niobium monosulfide (NbS) (P3m1), Zr(Nb), site fraction 1/18 by DFT (PBEsol) → density of states within about 0.4 eV of the Fermi level 0.573 states/eV per atom
Sn3Se4 (R-3m), neutral V(Sn) (site 1 of 2), simulation box of 28 atoms by vdW-DF-C09 → density of states within about 0.4 eV of the Fermi level 0.437 states/eV per atom
Ca2Ti2SnO8 (C2/m) by HSE06 hybrid DFT (remark: doubtful: it includes the strain energy of another functional's geometry) → formation energy -2.9 eV per atom
NiAu2CuSn2 (Immm) by HSE06 hybrid DFT → density of states within about 0.2 eV of the Fermi level 0.319 states/eV per atom
Ru3PtNi3Ge4 (P3m1), neutral V(Ge) (8-fold site), simulation box of 33 atoms by HISS → density of states within about 0.4 eV of the Fermi level 0.447 states/eV per atom
(010)-oriented Ti2Nb3N5 surface (C2/m), 4.3 Å slab by HSEsol (remark: doubtful) → density of states within about 0.2 eV of the Fermi level 0.381 states/eV per atom
V4Cr (R-3m), neutral v(V) (14-fold site), 35-site supercell, μ_V at the V-rich limit by PET-OMAD-S (machine-learned potential) → formation energy 3.1 eV
SrNi4Sn2, (101) thin film, slab thickness of about 8 Å by rev-vdW-DF2 → density of states within about 0.2 eV of the Fermi level 0.752 states/eV per atom
Ba5SbP2 (Fmmm), As(P), site fraction 1/8 by BEEF-vdW → density of states within about 0.4 eV of the Fermi level 0.566 states/eV per atom
NaBa3Ta2O9 (P-3m1), neutral Ta vacancy, 45-atom cell by vdW-DF-cx → density of states within about 0.4 eV of the Fermi level 0.666 states/eV per atom
Hf3ZrCN3 (Pm-3m), neutral V(N), 32-atom simulation cell, with respect to the elemental phases by r2SCAN meta-GGA → formation energy 4.0 eV
(001)-oriented InSnSe3 surface (P-1), 7.2 Å slab by r2SCAN meta-GGA → ionization potential 5.3 eV